Calculated properties

According to r²SCAN molecular dynamics, the recoil ejection of MgF3 from the surface of fluorinated MgO(111), with 13.1 bridging F per nm² (19.11 eV outward normal kick, whole MgF3 moiety with shared ligands, anchored by 3 Mg-O and 6 F-Mg bonds, Mg 0.96 Å below the highest atom, 0.91 nm² cell, 0 K, 1 trajectory) has an attractive force drawing MgF3 back to the surface after 8.02 fs of 7.12 eV/Å, an attractive force drawing MgF3 back to the surface after 16.02 fs of 6.88 eV/Å, an attractive force drawing MgF3 back to the surface after 25.92 fs of 4.38 eV/Å, an attractive force drawing MgF3 back to the surface after 36.05 fs of 2.96 eV/Å, an attractive force drawing MgF3 back to the surface after 47.77 fs of 2.53 eV/Å and an attractive force drawing MgF3 back to the surface after 61.13 fs of 2.14 eV/Å.